Calculated properties

* a-SiO$_2$ surface with OH coverage of 4.1 nm⁻², etch step (*O)2SiF2 + CF4(g) → (*O)SiF3 + *OCF3 (CF4 breaking the Si-O back bond; once the site has reacted with 1 HF), fourfold-coordinated Si, initially 1.57/1.58 Å from its F neighbors and 1.60/1.61 Å from its O neighbors, 1.61 Å bond dissociates, 1.45 nm² simulation cell: HSE06-D3(BJ)//r2SCAN+rVV10 with a ωB97M-V cluster correction (remark: r2SCAN+rVV10 missed its lab check on barriers; one patch of a glass that a learned potential made; one site of one small amorphous model; the surface is metastable, as it has a lower form) activation energy from the adsorbed state 3.06 eV, transition-state energy relative to the separated reactants 2.86 eV, backward activation energy E$_a$,b 3.17 eV, overall energy barrier (largest rise from any state to a later one) 3.06 eV
* InGaZnO$_4$ in a low-density amorphous state at 5.24 g/cm³, Zn atom (neighbours O at 1.92, 1.95 and 2.01 Å; H at 1.79 Å; nearest metal Zn at 2.80 Å; 1.79 Å from the defect) at an O vacancy holding one H (charge +1; as H on metal; the missing O was bonded to 1 In, 1 Ga and 1 Zn; nearest metals Zn at 1.8 Å, In at 2.0 Å, Ga at 2.8 Å, Zn at 3.0 Å and Zn at 3.3 Å): r2SCAN meta-GGA (remark: not checked against measurements; a learned potential made the glass; the structure isn't a minimum in HSE06; without the cell's charged background, about 0.2 eV higher per unit of positive charge; with the core hole its sign may differ) Zn 1s BE shift (initial state only) vs. mean Zn BE of the defect-free film 0.46 eV, initial-state zinc 1s core-electron binding energy minus that of the same atom without the defect 0.77 eV